Task: estimate the DFT (LDA) result for tetragonal Cu2CaSiS4 in I-42m (ε = +1.6% along [100], all other strain components zero).
Answer: energy relative to the unstrained cell 1.803 meV/atom and uniaxial stress, positive in tension 1.894 GPa

Q: What does DFT (LDA) give for cubic SnGe5N8 in F-43m (+1.6% (001) biaxial strain)?
A: The energy relative to the unstrained cell is 5.609 meV/atom and the mean in-plane stress, positive in tension is 5.419 GPa.

Task: estimate the EAM (force field) result for Pt8NiPd in P4/m (+1.6% biaxial strain in the (001) plane).
Answer: energy relative to the unstrained cell 5.249 meV/atom and mean in-plane stress, positive in tension 3.462 GPa

Task: estimate the DFT-r2SCAN result for orthorhombic PdTl2Cl3Br in Amm2 (uniaxial strain ∥ [001]: -1.6%).
Answer: energy relative to the unstrained cell 0.413 meV/atom and uniaxial stress, positive in tension -0.257 GPa